Sc3Fe4Ge2Si2 [Immm] by PBEsol+DMFT (remark: not the ground state) -> largest screened d-shell local moment in the paramagnetic phase 0.880 μ_B, largest equal-time local magnetic moment of any d shell 1.917 μ_B
L12 TaIr3(311) surface, 5.9 Å thin film by r2SCAN -> surface energy 3.6 J/m2
ordered Li3AcAs1.5P0.5 [Cm, #8] by PET-OMat-S (machine-learned potential) -> G_Hill 35.83 GPa, VRH Young's modulus 86.33 GPa, Γ-point frequency of the computational cell's topmost phonon branch 399.2 1/cm, mixing energy relative to Li3AcP2 and Li3AcAs2 in the P-3m1 structure 2.337 meV atom⁻¹, VRH Poisson's ratio 0.205, longitudinal wave speed c_L in a polycrystal 4.330 km s⁻¹
barytocalcite Ba0.5Ca0.5CO3(010) surface, 10.4 Å thin film by BEEF-vdW (remark: doubtful: it includes the strain energy of another functional's geometry) -> surface energy 0.8 J/m2